Computed values

In the lab, YOCl (P4/nmm) shows a = 3.903, c = 6.597 Å (PbFCl type). According to PBE, PbFCl-type YOCl has a lattice constant a of 3.909 Å, a lattice constant c of 6.757 Å, a density of 4.515 g/cm³, a mean distance to the nearest neighbour of 2.531 Å and a shortest distance between two atoms of 2.251 Å.

According to r2SCAN, Nb2TiVSe8 in C2/m has a net magnetic moment of 0.22 μB per atom.

At the PBEsol level, a W dopant on a Nb site (WNb) in TaNb2N3 in P-6m2 (+1.5% (0001) epitaxial strain, dopant fraction 1/8) shows a density of states within about 0.4 eV of the Fermi level of 0.101 states/eV per atom.

According to optB88-vdW, the (100) surface of HfZrGe2 in Pmmn (4.0 Å film) has a work function of 3.74 eV.

At the PBE+D3(BJ) level, an isolated sheet of 1T-SnSe2 (1L) shows an ionization potential of 5.95 eV.

At the PBE level, Li4CaB2O6 in Pnnm shows a formation energy of -2.48 eV per atom.

According to LDA, a neutral Au antisite on the Cu site (AuCu) (11-fold site) in Au3Cu3Sn2 in Amm2 (32-atom simulation cell, with respect to the elemental phases) has a formation energy of -0.15 eV.

At the optB86b-vdW level, an isolated sheet of LaOI in P4/nmm (2 monolayers) shows a hole mass (harmonic mean over directions) of 0.582 m_e.

According to PBEsol, the (11-20) face of MnCo in P-6m2 (6.1-Å-thick slab) (remark: doubtful) has a mean distance to the nearest neighbour of 2.324 Å, a distance between the film's outermost nuclei of 4.665 Å and a shortest distance between two atoms of 2.291 Å.

At the LDA level, an isolated sheet of Bi3SbTe6 in Cm (2 monolayers) shows a theoretical band gap of 0.50 eV.

At the PBEsol level, V substituting for Hf in HfGeO4 in Pmn21 (1 in 4) shows a substitution energy of 3.58 eV.

At the optB88-vdW level, the (11-20) face of L11 NiCu (3.7-Å-thick slab) shows a surface energy of 2.56 J/m².

At the r2SCAN level, the (11-20) face of MgCdZn3S5 in R3m (5.8-Å-thick slab) (remark: doubtful: it includes the strain energy of another functional's geometry) shows a surface energy of 0.53 J/m².

At the r²SCAN+rVV10+SOC level, an In dopant on a Si site (InSi) in fluorite-type CoSi2 in Fm-3m (on 1 of 16 sublattice sites) (remark: doubtful: it includes the strain energy of another functional's geometry) shows a substitution energy of 2.13 eV.

According to PBEsol, the (110) face of IrTe2 in C2/m (9.3-Å-thick slab) has a density of states within about 0.2 eV of the Fermi level of 0.546 states/eV per atom.

According to r2SCAN, neutral interstitial H (H(i)) in GaInN2 in P3m1 (36-atom simulation cell, with respect to the elemental phases) has a formation energy of 1.29 eV.